r2SCAN+D3(BJ) run on SbO₂IF₈ (space group P2₁/c, monoclinic), at 2 GPa finished: minimum optical phonon frequency ω_min at the Γ point (imaginary modes negative) = 49.64 1/cm
MACE-MPA-0 (machine-learned potential) run on FeGe₂SeTe₂ (space group C2/m, monoclinic) finished: minimum optical phonon frequency ω_min at the Γ point (imaginary modes negative) = -120.9 1/cm